| Formula | Symmetry | Case | Theory | Remark | Result |
|---|---|---|---|---|---|
| H-terminated Si(100)-(2×1), one H per dimer atom, after substituting Cl for 0.8 H per nm² | - | reaction H(surface) + 1/2 Cl2(g) → Cl(surface) + 1/2 H2(g), surface area of 1.18 nm² per cell | rev-vdW-DF2//r2SCAN+rVV10 | r2SCAN+rVV10 missed its lab check on metals | coverage-averaged reaction energy, 0 → this coverage -1.71 eV |
| 4H-SiC | P6_3mc | Ti substitutional on C (TiC), site 2b, first coordination shell 4 × Si, average site–Si distance 1.88 Å | DD-RSH-CAM | this method missed its lab check on levels | emission FWHM at 300 K for hole capture in charge state +1 0.40 eV |
| zinc- and tantalum-codoped wurtzite AlN, with 4.17% and 2.08% of cation sites occupied, respectively | - | cell and ions relaxed to zero stress, single Al45Zn2TaN48 SQS cell | r2SCAN+rVV10 | - | effective coordination number around Al 4.0; average length of bonds to Al 1.889 Å; effective coordination number around Zn 4.0; average length of bonds to Zn 2.022 Å; effective coordination number around Ta 4.0; average length of bonds to Ta 1.939 Å |
| the gas-phase reaction Sc(OEt)3 + NH3 → Sc(NH2)(OEt)2 + EtOH | - | - | ωB97M(2)//PBE0-D3(BJ) | not checked against measurements; the saddle lies below the separated products; the reactants first form a complex; the barrier from the reactants' complex may be much higher | ΔH^‡ at 298 K for one step, referenced to isolated reactants -26.5 kJ mol⁻¹ |
| NiSi2 | Fm-3m | free-standing 0.62 nm thick (111) film, 6 atomic layers, both faces Si-terminated and cut 0.78 Å above the next Ni layer, with 8 Cl atoms/nm² adsorbed in an ordered layer on the top face | r2SCAN meta-GGA | not checked against measurements | adsorption energy per Cl atom relative to ½ Cl2 (negative = bound, no ZPE) -2.01 eV |
| a-TiO2 slab with 4.1 surface OH per nm² | - | reaction C2H5O* + H2 → EtOH + H* at a full inhibitor layer of ethanol (bound by EtOH + OH* → C2H5O* + H2O; 4.1 per nm²), surface cell area 1.46 nm², p = 10 Pa | transition-state theory on HSE06-D3(BJ)//r2SCAN+rVV10 | r2SCAN+rVV10 missed its lab check on layers' densities and losses; one patch of a glass that a learned potential made | Arrhenius activation energy of the reaction from the adsorbed state at 250 °C 1.32 eV; log10 of the forward rate constant from the adsorbed state (s⁻¹) at 250 °C -2.7; base-10 logarithm of the reverse rate coefficient in s⁻¹ at 250 °C 10.9; log10 of the reactive uptake coefficient at 250 °C -15.2 |
| bare Mo(110) | - | H2 adsorbed on a full inhibitor layer of aniline (bound by aniline → C6H6N* + ½ H2; 2.6 per nm²), 1.54 nm² cell, gas at 10 Pa | transition-state theory on rev-vdW-DF2//r2SCAN+rVV10 | r2SCAN+rVV10 missed its lab check on layers' densities and losses | lg θeq for molecular adsorption at 250 °C, with no reactions considered -7.3 |
| TaSi2 | P6222 | Ti on Si's site | r2SCAN + defect scattering theory | not checked against measurements | Tr(Δρ0)/(3c) (c → 0) 42.0 μΩ cm per at.%; dρ_0,a/dc (c → 0) 48.4 μΩ cm per at.%; c-axis residual resistivity per atomic percent in the dilute limit 29.2 μΩ cm per at.% |
| H elimination from adsorbed cyclo[CH2CH2CH2CHCH] to adsorbed cyclo[CH2CH2CHCHCH] plus adsorbed H on the Si-terminated Mo3Si(110) surface | - | - | rev-vdW-DF2 | not checked against measurements | reaction energy with each species adsorbed separately 0.28 eV |
| (031) twin interface in TiSi2 (C54 structure) | - | cell setting with a < b < c | GGA-PBEsol | not checked against measurements | work of separation 3.71 J/m2 |
| low-density a-InGaZnO4 model with ρ = 5.53 g·cm⁻³ | - | O atom (neighbours Zn at 1.95 Å (which has 5 O), Zn at 1.99 Å (4 O), Zn at 2.15 Å (4 O), In at 2.15 Å (6 O); 3.72 Å from the defect) at an O vacancy holding one H (charge -1; as H on metal; the missing O was bonded to 1 In, 1 Ga and 2 Zn; nearest metals Ga at 1.9 Å, Zn at 2.0 Å, In at 2.2 Å, Zn at 2.7 Å and Ga at 3.5 Å) | HSE06 ΔSCF on r2SCAN geometries | not checked against measurements; a learned potential made the glass; it may ionize in a larger cell; metals trap two of the electrons, and in HSE06 such forms are almost never as stable as charge +1; without the cell's charged background, about 0.2 eV higher per unit of positive charge | O 1s binding energy relative to the average for oxygen in the defect-free film -0.69 eV |
| gaseous GaH3(py) | - | name: trihydrido(pyridine)gallium | ωB97M-V//ωB97X-D3(BJ) | - | weight of H-centered 1s orbitals in the vertical-ionization hole orbital 64 %; weight of Ga-centered 4p orbitals in the vertical-ionization hole orbital 26 %; RMS radius of the vertically ionized orbital 1.9 Å |
| quartz (SiO2) | P3_221 | B-Na pair (B_{Si}–Na_{i}), charge 0, C1 symmetry, local vibrational mode: the highest of 3, mostly of atoms other than the defect's B, in a phonon gap | RPBE at r2SCAN's lattice | its lab check passed, but had no case like this | harmonic vibrational frequency 952 1/cm |
| bare Ru(0001) | - | ordered monolayer of the carboxylic acid C11H5F17O2 (R-COOH → RCOO* + ½ H2, R = 1H,1H,2H,2H-perfluorodecyl) | r2SCAN+rVV10 on rev-vdW-DF2 geometries | this kind of calculation missed its lab check | energetically most favorable coverage on a per-molecule basis (out of 2.27, 2.65 and 3.17) 2.65 molecules/nm² |
| boron-doped wurtzite GaN (4.17% of cation sites) | - | (0001) layer biaxially strained by +3%, one Ga46B2N48 quasirandom cell, no configurational averaging | DFT-LDA | the same calculation in r2SCAN+rVV10 missed its lab check | ion-clamped dielectric constant perpendicular to c 5.95; ε∞ (E ∥ c) 5.88 |
| pristine Co(0001) | - | surface Co atom (bonded to 9 Co, and to Si and Cl of the adsorbate; 0.2 Å above the adsorbate-free surface's top heavy atom; one of 3 alike) beside reacted Si2Cl6 (split into Cl3Si2 (on Co) and 3 × Cl (on Co)), coverage 1.19 × 10¹⁴ cm⁻² | r2SCAN+rVV10 | other products may be lower | minimum bond distance r_min(Co–Co) 2.45 Å; longest Co–Co bond length 2.54 Å; length of the Co-Si bond to the adsorbed species 2.31 Å; length of the Co-Cl bond to the adsorbed species 2.46 Å |